SiGe (F-43m) with Tl on 3.12% of the Si sites (7.3×10²⁰ cm⁻³), ordered alloy, periodic array of neutral dopants, at the undoped r2SCAN lattice, no spin-orbit coupling | LAK on r2SCAN geometries (remark: not checked against measurements) | retained spectral weight (unfolded band, Fermi surface): 65 % | Tl-derived fraction of the band at the Fermi level E_F: 10 % | Fermi-surface band character from the original atom on the dopant site, before substitution: 1.3 %
hexagonal MoTe2 (2H, P63/mmc) with 12.5% Nb occupancy of the Mo site (1.6×10²¹ Nb atoms/cm³), bulk layered crystal, periodic array of neutral dopants, at the undoped r2SCAN+rVV10 lattice, no spin-orbit coupling | TASK on r2SCAN+rVV10 geometries (remark: not checked against measurements; the band is ill-defined at some k-points) | retained spectral weight (unfolded band, Fermi surface): 70 % | Nb-derived fraction of the band at the Fermi level E_F: 11 % | Fermi-surface band character from the original atom on the dopant site, before substitution: 10 %
Ge (Fd-3m) with P on 0.781% of the Ge sites (3.4×10²⁰ cm⁻³), periodic array of neutral dopants, at the undoped r2SCAN lattice, no spin-orbit coupling, conduction band edge taken at L | LAK on r2SCAN geometries (remark: not checked against measurements) | retained spectral weight (unfolded band, Fermi surface): 63 % | P-derived fraction of the band at the Fermi level E_F: 6.3 % | Fermi-surface band character from the original atom on the dopant site, before substitution: 0.8 %
4H-SiC (P63mc) with As on 0.781% of the C sites (3.8×10²⁰ cm⁻³), periodic array of neutral dopants, site beside 4 Si (hexagonal), at the undoped r2SCAN lattice, site symmetry 3m, no spin-orbit coupling | DFT-r2SCAN (remark: not checked against measurements; another form is close in energy, and other methods may prefer it) | retained spectral weight (unfolded band, Fermi surface): 69 % | As-derived fraction of the band at the Fermi level E_F: 1.8 % | Fermi-surface band character from the original atom on the dopant site, before substitution: 0.1 %
SiGe:Bi (F-43m, N_Bi = 7.3×10²⁰ cm⁻³, 3.12% of Si sites), ordered alloy, periodic array of neutral dopants, at the undoped r2SCAN lattice, no spin-orbit coupling | HSE06 on r2SCAN geometries (remark: not checked against measurements) | retained spectral weight (unfolded band, Fermi surface): 65 % | Bi-derived fraction of the band at the Fermi level E_F: 8.3 % | Fermi-surface band character from the original atom on the dopant site, before substitution: 1.5 %
Si (Fd-3m) substitutionally doped with 1.5×10²¹ cm⁻³ In (3.12 at.%), periodic array of neutral dopants, at the undoped r2SCAN lattice, no spin-orbit coupling | DFT-r2SCAN (remark: not checked against measurements) | retained spectral weight (unfolded band, Fermi surface): 63 % | In-derived fraction of the band at the Fermi level E_F: 14 % | Fermi-surface band character from the original atom on the dopant site, before substitution: 3.1 %
SiGe:Bi (F-43m, N_Bi = 7.3×10²⁰ cm⁻³, 3.12% of Ge sites), ordered alloy, periodic array of neutral dopants, at the undoped r2SCAN lattice, no spin-orbit coupling | LAK on r2SCAN geometries (remark: not checked against measurements) | retained spectral weight (unfolded band, Fermi surface): 65 % | Bi-derived fraction of the band at the Fermi level E_F: 9.2 % | Fermi-surface band character from the original atom on the dopant site, before substitution: 1.7 %
SnO2 (P42/mnm) with As on 4.17% of the Sn sites (1.1×10²¹ cm⁻³), periodic array of neutral dopants, at the undoped r2SCAN lattice, no spin-orbit coupling | TASK on r2SCAN geometries (remark: not checked against measurements) | retained spectral weight (unfolded band, Fermi surface): 59 % | As-derived fraction of the band at the Fermi level E_F: 18 % | Fermi-surface band character from the original atom on the dopant site, before substitution: 2.3 %